First-principles data

formula; case; functional; remark; change in the mean O 1s − In 3d binding energy difference relative to crystalline In2O3 [eV]; change in the average O 1s − Ga 2p binding energy difference relative to crystalline β-Ga2O3 [eV]; change in the mean O 1s − Zn 2p binding energy difference relative to crystalline ZnO [eV]
InGaZnO4 (amorphous, quench rate = 270 K/ps); melt-quench model no. 8, without defects; HSE06 ΔSCF on r2SCAN geometries; "such values missed their lab check; a learned potential made the glass"; -0.03; -0.42; -0.57